Computed values

With G0W0 with spin-orbit coupling, we obtain for Sn2O3 (R-3) a calculated Eg of 4.28 eV.

Calculations on scheelite-type HfGeO₄ with r2SCAN yield an ion-clamped dielectric constant (r²SCAN) of 4.34.

With r2SCAN, we obtain for a He interstitial (Heᵢ) in hexagonal TiAs (P6₃/mmc) a ΔM_tot of the cell on adding one He atom of 0.00 μB.

With r2SCAN+rVV10, we obtain for triclinic (NH₃OH)₂C₄O₄N₁₀·H₂O (P1̄) a net magnetization of 0.00 Bohr magnetons per atom.